LAK on r2SCAN geometries gives an O atom (neighbours In at 2.04 Å (which has 5 O), In at 2.07 Å (3 O), In at 2.13 Å (5 O); 2.86 Å from the defect) at an O vacancy (charge +1; the missing O was bonded to 1 In and 2 Zn; nearest metals In at 1.7 Å, Zn at 2.1 Å, Zn at 2.7 Å, In at 3.6 Å and In at 3.6 Å) in amorphous In-Zn mixed oxide with a molar In-to-Zn ratio of 5:1 (remark: not checked against measurements; a learned potential made the glass; this form is never the stable one in HSE06) an isotropic ¹⁷O hyperfine coupling of -41.4 MHz, a principal ¹⁷O hyperfine value (smallest in size) of -31.5 MHz, a principal ¹⁷O hyperfine value (middle in size) of -31.9 MHz and a principal ¹⁷O hyperfine value (largest in size) of -60.9 MHz.
HSE06 at r2SCAN's lattice predicts that the B–H complex (B_C–H_i) in cubic diamond (carbon) (charge 0, C1 but nearly Cs symmetry, local vibrational mode: the highest of 3, an asymmetric C-H-B stretch) has a harmonic wavenumber of 2775 cm-1.
HSE06 on r2SCAN geometries predicts that a Zn atom (bonded to 3 O; 3.64 Å from the defect) at an O vacancy (charge 0; the missing O was bonded to 1 In and 1 Ga; nearest metals In at 1.6 Å, Ga at 1.6 Å, In at 3.2 Å, Zn at 3.6 Å and Ga at 3.8 Å) in low-density a-InGaZnO4 (ρ = 4.75 g/cm³) (remark: such values missed their lab check; a learned potential made the glass) has a quadrupole coupling C_Q of ⁶⁷Zn of 52.1 MHz.
harmonic transition-state theory on optB88-vdW//rev-vdW-DF2 predicts that the reaction AlHBr2* → AlBr2* + H* on Mo(110) (remark: the same calculation in rev-vdW-DF2 missed its lab check on barriers) has a log10 of the forward rate constant in s⁻¹ (200 °C) of 12.4, a log10 of the forward rate constant in s⁻¹ (300 °C) of 12.6, a log10 of the forward rate constant in s⁻¹ (400 °C) of 12.7, a log10 of the backward rate constant in s⁻¹ (300 °C, per site at unit coverages) of 11.8 and a log10 of the reaction probability per collision from the gas (300 °C) of 0.0.
rev-vdW-DF2//r2SCAN+rVV10 predicts that the reaction MoO2Br2 → MoOBr2* + O* on bare (0001) face of ruthenium (lateral cell area: 1.01 nm²) (remark: not checked against measurements; a structure isn't fully relaxed; other bonds change too) has a reaction energy (from the separated reactants to the adsorbed products, with the surface annealed) of -3.39 eV.
r2SCAN on HSE06 geometries gives N on O's site next to interstitial H in alpha-quartz SiO2 (P3221) (charge +1, spin 1/2, about C1 symmetry, nucleus: O with 2 Si at 1.58 to 1.63 Å, 2.7 Å from the atom with the most spin) (remark: in a test radical the isotropic part was over 25% off the all-electron value) an isotropic ¹⁷O hyperfine coupling a of -3.37 MHz and an axial ¹⁷O hyperfine coupling b (A∥ = a + 2b) of -7.78 MHz.
r²SCAN gives interstitial O in hafnium zirconate (Pc, no. 7) (polar orthorhombic phase, alternating Hf/Zr (001) layers, charge state -2) (remark: such values missed their lab check) an initial-state O 1s binding-energy shift from the perfect crystal (one atom 0.0 Å from the defect's centre) of -1.04 eV, an initial-state O 1s binding-energy shift from the perfect crystal (one atom 2.3 Å from the defect's centre) of -0.66 eV, an initial-state O 1s binding-energy shift from the perfect crystal (one atom 2.4 Å from the defect's centre, the 3rd highest in value of 3 sorts there) of -0.53 eV, an initial-state O 1s binding-energy shift from the perfect crystal (one atom 2.4 Å from the defect's centre, the 2nd highest in value of 3 sorts there) of -0.42 eV, an initial-state O 1s binding-energy shift from the perfect crystal (one atom 2.4 Å from the defect's centre, the highest in value of 3 sorts there) of -0.35 eV and an initial-state O 1s binding-energy shift from the perfect crystal (one atom 2.5 Å from the defect's centre) of -0.25 eV.
ωB97M-V//ωB97X-D3(BJ) predicts that the gas-phase dissociation GeCl(OMe)⁻ → Ge(OMe) + Cl⁻ (remark: not checked against measurements) has a dissociation energy at 0 K of 1.50 eV.
r2SCAN + Boltzmann transport predicts that ideal flat RhSi(010) surface in the MnP-type phase, free of adsorbates (smallest surface unit cell) (remark: this method missed its lab check on pure metals) has a diffuseness 1 - p of electron scattering (share of drift momentum lost, 0 if specular) of 0.697, an added resistivity times thickness per surface of a thick film (averaged over current directions) of 138.72 μΩ cm nm, an added resistivity times thickness per surface of a thick film (current along [100]) of 228.42 μΩ cm nm, an added resistivity times thickness per surface of a thick film (current along [001]) of 48.94 μΩ cm nm, a diffuseness 1 - p of electron scattering (share of drift momentum lost, 0 if specular) (before relaxation) of 0.787 and an added resistivity times thickness per surface of a thick film (if it were fully diffuse) of 199.16 μΩ cm nm.
transition-state theory on r2SCAN+rVV10 gives the reaction BuPO3H2 → O2P(OH)Bu* + H* (by O-H scission; BuPO3H2 = butylphosphonic acid) on a-TiO2 with a surface OH coverage of 4.1 per nm² (1.46 nm² slab cell, gas phase at 10 Pa) (remark: this method missed its lab check on sticking probabilities; one patch of a glass that a learned potential made) a log10 of the prefactor of the reaction from the adsorbed state in s⁻¹ (250 °C) of 12.8 and a log10 of the rate constant of the reaction from the adsorbed state in s⁻¹ (250 °C) of 10.5.
r2SCAN with HSE06 band edges gives Cl on N's site in BN (F-43m) (with the pure elements as reservoirs) (remark: not converged with the cell's size; an unsure finite-size correction; not checked against measurements) a formation energy with Fermi level in mid gap of 9.12 eV and a most stable charge with Fermi level in mid gap of 2 e.
HSE06 gives substitutional Y in diamond cubic elemental silicon (Fd-3m, no. 227) (ground-state configuration in each charge state) a relaxation volume (charge 0) of 11.4 Å³, a slope of the formation energy with tensile biaxial strain in the (001) plane (charge 0, minimum over orientations) of -122 meV/%, a slope of the formation energy with tensile biaxial strain in the (001) plane (charge 0, maximum over orientations) of -70 meV/%, a slope of the formation energy with tensile strain under uniaxial stress along [110] (charge 0, minimum over orientations) of -78 meV/% and a slope of the formation energy with tensile strain under uniaxial stress along [110] (charge 0, maximum over orientations) of -25 meV/%.
ωB97M-V//ωB97X-D3(BJ) predicts that the gas-phase dipolar dissociation e⁻ + InO2 → InO⁺ (ion–neutral complex) + O⁻ + e⁻ (remark: not checked against measurements) has a thermochemical threshold energy at 0 K of 9.68 eV.
ωB97M(2)//PBE0-D3(BJ) gives the gas-phase reaction MoCl5 + SiH4 → MoHCl4 + SiH3Cl (remark: not checked against measurements) an activation enthalpy at 298 K (one step, from separated reactants) of 54.6 kJ/mol.
PBEsol on r2SCAN geometries gives the model's 12 Hf atoms bonded to six O in the amorphous HfO2 in a stack of amorphous HfO2 between TaN(001) electrodes (remark: atoms' shifts narrowly missed their lab check; one small model of the interface; the shift's zero is unsure by a few tenths of an eV; the frozen core made Hf's shifts 21% too large in test molecules) a mean initial-state Hf 4f binding-energy shift (relative to the mean line 3 to 5.5 Å from the metal in the amorphous HfO2) of -0.16 eV, a lowest initial-state Hf 4f binding-energy shift (relative to the mean line 3 to 5.5 Å from the metal in the amorphous HfO2) of -0.74 eV and a highest initial-state Hf 4f binding-energy shift (relative to the mean line 3 to 5.5 Å from the metal in the amorphous HfO2) of 0.34 eV.
rev-vdW-DF2 predicts that O2 on Si-terminated C54-TiSi2(111) (remark: some starts fell apart, so it may be short-lived) has a zero-point energy change on adsorption of 0.04 eV, a net Bader charge on the adsorbate of -1.38 e, a work function change on adsorption (one adsorbate per 1.36 nm²) of 0.34 eV and a highest harmonic wavenumber of the adsorbate of 666 cm-1.
r²SCAN gives C on O's site in β-Ga2O3 (C2/m) (on the O site with 3 Ga neighbours at a mean 1.91 Å, net spin 1 μB at charge +3 and 0 μB at charge +2, in a metastable form at charge +3) (remark: it has rearranged away from the named sites; one charge is never the lowest (negative U); such energies were too low in their lab check) a vertical emission energy if radiative (electron capture at charge +3) of 0.86 eV.
ωB97M-V/SMD//B3LYP-D4 with no outer waters predicts that aqueous [Fe(C6H5N3)(H2O)5]³⁺ (octahedral, sextet, ligand bound by 1 ring N, protonated at ring N; ligand, in any protonation state: benzotriazole) has a Wiberg bond order from Fe to the ligand's ring N of 0.31, a lowest Wiberg bond order from Fe to water of 0.24 and a highest Wiberg bond order from Fe to water of 0.26.
RPBE ΔSCF on r2SCAN+rVV10 geometries predicts that an O atom (in O2; bonded to O, and to 2 Ir of the surface) of reacted O3 (split into O2 (on Ir) and O (on Ir)) on bare Ir(111) (coverage 0.98 per nm²) (remark: not checked against measurements; other products may be lower) has a core-level O 1s binding-energy shift (relative to O bonded to 2 O in gaseous O3, after adding the adsorbate-free surface's work function) of -10.31 eV.
HSE06 predicts that a Cl dopant on an O site in cassiterite (tin(IV) oxide) (using elemental reference phases for the atomic chemical potentials) (remark: not checked against measurements) has a formation energy with Fermi level in mid gap of 2.29 eV, a most stable charge with Fermi level in mid gap of 1 e and a formation energy with Fermi level at valence band top (charge +1) of 0.86 eV.
ωB97X-D3(BJ) predicts that gaseous Si(CH3)3(NHSiH2OSiH2OSi(CH3)3) has a dipole moment of 1.50 D.
PBE0-D3(BJ)//ωB97X-D3(BJ) gives the gas-phase dissociative electron attachment e⁻ + AsI → As + I⁻ (remark: not checked against measurements) a thermochemical threshold energy at 0 K of -0.75 eV.
LDA gives perovskite SrTiO3 with 1 Sc for Ti and 1 F for O in 8 formula units (lowest arrangement found, stress-free, space group Cm, pseudocubic axes a ≤ b ≤ c) (remark: the same calculation in r2SCAN+rVV10 missed its lab check; the cell is polar, so this may be a frozen ferroelectric's response; omits the quantum motion that keeps real SrTiO3 non-polar) a soft-mode frequency along a of 79 cm-1, a soft-mode frequency along b of 39 cm-1, a soft-mode frequency along c of 39 cm-1, a soft-mode share of the ionic permittivity along a of 0.28, a soft-mode share of the ionic permittivity along b of 0.13 and a soft-mode share of the ionic permittivity along c of 0.13.
r2SCAN ΔSCF predicts that an O atom (neighbours Zn at 1.97 Å (which has 4 O), Zn at 2.08 Å (5 O), In at 2.12 Å (5 O), In at 2.21 Å (6 O)) in non-crystalline In–Ga–Zn oxide with [In]:[Ga]:[Zn] = 4:1:1 (non-defective cell, melt-quench realization 4) (remark: not checked against measurements; a learned potential made the glass) has a core-level O 1s binding-energy shift (relative to its element's mean in the defect-free film) of -0.19 eV.